First-principles data

According to r²SCAN, a (102)-oriented orthorhombic Y2B4C surface in Immm, orthorhombic has a surface energy per unit area of 1.8 J m⁻².
According to r²SCAN, a (11-23)-oriented NiAs-type TiSb surface has a surface energy per unit area of 1.2 J m⁻².